{"compound": "PbTe2(100) surface", "space_group": "I4/mcm", "system": "10.3 Å thick layer", "method": "PBEsol", "surface energy [J/m²]": 0.32}
{"compound": "HfLi2TeO6", "space_group": "R3", "system": "substitutional phosphorus impurity at the oxygen site (PO) (4-fold site), substitution level 1/24", "method": "r²SCAN", "net spin moment of the cell [μB]": 1, "largest spin moment on one atom [μB]": 0.449}
{"compound": "Ca4MgTe5", "space_group": "R-3m", "method": "PBEsol", "volume [Å³ per atom]": 30.0}
{"compound": "Al3IrFe2(110) surface", "space_group": "P4/mmm", "system": "6.2 Å thick layer", "method": "r²SCAN", "magnetic moment [μB per atom]": 0.86}
{"compound": "Co3ZrSi2", "space_group": "C2/m", "system": "neutral zirconium-on-cobalt antisite defect (ZrCo) (site 1 of 5), 36-atom simulation cell, with respect to the elemental phases", "method": "r²SCAN", "formation energy [eV]": 2.05}
{"compound": "BaSrZn2SiSn", "space_group": "P3m1", "system": "(11-20) surface, 6.7 Å film", "method": "r²SCAN+SOC", "remark": "doubtful: it includes the strain energy of another functional's geometry", "surface energy [J/m²]": 0.87}
{"compound": "Nb2WMoSe8", "space_group": "P1", "system": "neutral Se vacancy (site 7 of 8), 24-atom cell", "method": "HSE06", "remark": "doubtful: the average over energy may be far from the value at the Fermi level itself, and can even change the other way", "density of states within about 0.4 eV of the Fermi level [states/eV per atom]": 0.189}
{"compound": "ordered In0.25Al0.75As(11-20) surface", "space_group": "P3m1", "system": "4.1 Å thick layer", "method": "N12-SX", "computed band gap [eV]": 2.69}
{"compound": "RhSrBaGe", "space_group": "R3m", "method": "PET-MAD-S 1.6 (machine-learned potential)", "remark": "without LO-TO splitting", "highest zone-center phonon [cm⁻¹]": 201}
{"compound": "Ag2Au2Mg3", "space_group": "R-3m", "method": "EAM (force field)", "lowest optical phonon at the zone centre (negative if imaginary) [cm⁻¹]": 59.14}
{"compound": "Bi2Sr2O5", "space_group": "Pnma", "system": "substitutional titanium impurity at the bismuth site (TiBi) (site 2 of 2), substitution level 1/8", "method": "r²SCAN", "lattice constant a [Å]": 14.32, "lattice constant b [Å]": 6.168, "lattice constant c [Å]": 7.644, "mean distance from the doped site to its 3 nearest neighbours [Å]": 1.807, "change in volume per atom [%]": -1.059}
{"compound": "cesium selenite", "space_group": "P-3m1", "method": "HSE06", "formation energy [eV per atom]": -1.49}